DFT results

compound & symmetry & system & theory & remark & result \\
\hline
ordered Cd$_{0.5}$Zn$_{0.5}$Al$_{1.5}$In$_{0.5}$O$_{4}$ & #8 & - & DFT-PBEsol & - & theoretical band-gap energy 1.7 eV \\
Al1 Au1 Fe1 Ta1 & #216 & - & DFT-HSE06 & not the ground state & bulk elastic modulus 163 GPa \\
Hf3 O1 Zr1 & #221 & - & DFT-HSE06 & - & Poisson's ratio (Voigt–Reuss–Hill average) 0.245; isotropic aggregate V$_{P}$ 4.669 km/s; transverse sound velocity v$_{t}$ of the polycrystalline aggregate 2.712 km/s; Θ$_{D}$ (elastic) 339.0 K \\
ordered AgMg$_{0.5}$Hg$_{0.5}$F$_{3}$ & #146 & lattice parameters set to Na$_{2}$MgHgF$_{6}$ values & DFT-r2SCAN & - & average nearest-neighbour interatomic distance 2.038 Å; average distance from the Ag site to its 6 nearest neighbors 2.509 Å \\